Compound & Symmetry & Case & Theory & Remark & Result \\
\hline
RuRhCo & I4mm, tetragonal & neutral point defect Va(Rh), 27-atom supercell & r2SCAN+rVV10 & doubtful & net spin magnetization integrated over the cell 21.21 Bohr magnetons \\
AgH2SO5 & P-1 & neutral Ag vacancy (site 2 of 2), 36-atom cell & r2SCAN+D3(BJ)-ATM & - & net spin magnetization integrated over the cell 1 Bohr magnetons; max. atomic spin moment m_s 0.461 Bohr magnetons \\
InGaN2 & Pm, monoclinic & point defect Zn(Ga) (site 2 of 3), 1 of 6 replaced & PBEsol & doubtful & net spin magnetization integrated over the cell 0.106 Bohr magnetons; max. atomic spin moment m_s 0.023 Bohr magnetons \\
Ca4IrO6 & R-3c, rhombohedral & point defect Cd(Ir), 1 of 4 replaced & r2SCAN & - & net spin magnetization integrated over the cell 5 Bohr magnetons; max. atomic spin moment m_s 0.873 Bohr magnetons \\
SrZn2F6 & P-31m & neutral F vacancy, 27-atom cell & r2SCAN & - & net spin magnetization integrated over the cell 1 Bohr magnetons; max. atomic spin moment m_s 0.082 Bohr magnetons \\
Cu2ZnSnO4 & C2/m & neutral Zn-on-Sn antisite, 32-atom cell & r2SCAN+D3(BJ) & - & net spin magnetization integrated over the cell 2 Bohr magnetons; max. atomic spin moment m_s 0.227 Bohr magnetons \\
Mg2SiO4 & Cmc2_1, orthorhombic & point defect As(Si), 1 of 6 replaced & MVS & - & net spin magnetization integrated over the cell 1 Bohr magnetons; max. atomic spin moment m_s 0.310 Bohr magnetons \\
CsPH & P1 & neutral H vacancy (3-fold site), 36-atom cell & PBEsol+D3(BJ) & - & net spin magnetization integrated over the cell 1.001 Bohr magnetons; max. atomic spin moment m_s 0.201 Bohr magnetons \\